DFT results

Formula & Space group & Case & Functional & Remark & Energy of formation [eV] \\
\hline
PbAl2TiO6 & #15 & neutral interstitial hydrogen (H_i), 40-site supercell, all Δμ = 0 relative to the elemental phases & SevenNet-l3i5+D3(BJ) (machine-learned potential) & - & 0.48 \\
K2GeCl6 & #87 & neutral potassium monovacancy (V_K), 36-site supercell, all Δμ = 0 relative to the elemental phases & optPBE-vdW & doubtful: it includes the strain energy of another functional's geometry & 5.42 \\
rhodium trifluoride & #227 & neutral fluorine monovacancy (V_F), supercell size: 32 atoms, chemical potential limit: F-rich & SevenNet-l3i5 (machine-learned potential) & - & 3.89 \\
CaIr4Zn8 & I4/mmm & neutral Ca-on-Ir antisite, 26-atom cell, from the pure elements & OFR2 & doubtful: it includes the strain energy of another functional's geometry & 1.72 \\
Ca2Ni3CuSi2 & #156 & neutral silicon monovacancy (V_Si) (next to 3 Cu and 3 Ni), 32-site supercell, all Δμ = 0 relative to the elemental phases & HSE06 & doubtful: it includes the strain energy of another functional's geometry & 2.92 \\
TaW2MoSe8 & #187 & neutral molybdenum-on-tungsten antisite defect (Mo_W), 36-site supercell, all Δμ = 0 relative to the elemental phases & LDA & doubtful: it includes the strain energy of another functional's geometry & -0.38 \\
Y2RuIr3Ga4 & #115 & neutral iridium-on-gallium antisite defect (Ir_Ga) (site 1 of 3), 30-site supercell, all Δμ = 0 relative to the elemental phases & PBEsol & - & 1.65 \\
ScIn2AlN4 & R-3m & neutral Al-on-In antisite, 32-atom cell, from the pure elements & r2SCAN & - & -2.32 \\
Zr5Pb3Te & #193 & neutral zirconium monovacancy (V_Zr) (8-fold site), 36-site supercell, all Δμ = 0 relative to the elemental phases & r2SCAN & - & 2.44 \\
Mg2CuInSe4 & #8 & neutral selenium monovacancy (V_Se) (next to 1 In and 3 Mg), 32-site supercell, all Δμ = 0 relative to the elemental phases & r2SCAN+D3(BJ)-ATM & - & 3.55 \\
MgLa2Pd2 & #127 & neutral palladium monovacancy (V_Pd), 30-site supercell, all Δμ = 0 relative to the elemental phases & SevenNet-l3i5 (machine-learned potential) & - & 1.65 \\
Y6Sb2AsTe3 & P-1 & neutral Te vacancy (site 2 of 2), 36-atom cell, from the pure elements & HSE06 & doubtful: it includes the strain energy of another functional's geometry & 4.06 \\
ordered W0.1875Mo0.8125 & #38 & neutral molybdenum monovacancy (V_Mo) (site 2 of 7), supercell size: 32 atoms, chemical potential limit: Mo-rich & r2SCAN & doubtful & 3.17 \\
ordered In0.5Ga0.125Al0.375P & #6 & neutral aluminum monovacancy (V_Al) (site 1 of 3), 32-site supercell, all Δμ = 0 relative to the elemental phases & r2SCAN & - & 5.04 \\
Be3CdZn3S7 & #160 & neutral sulfur monovacancy (V_S) (site 6 of 7), 42-site supercell, all Δμ = 0 relative to the elemental phases & HSE06 & doubtful: it includes the strain energy of another functional's geometry & 1.36 \\
Mg3Y4Ru2 & #10 & neutral magnesium-on-ruthenium antisite defect (Mg_Ru), 36-site supercell, all Δμ = 0 relative to the elemental phases & PBEsol & - & 0.81 \\